With LDA (VWN), we obtain for PbSn3Se2S2 (Cmmm) (remark: doubtful: it includes the strain energy of another functional's geometry) an E_mix (ref. PbSn3Se4 and PbSn3S4, both Cmmm) of 17.34 meV atom⁻¹.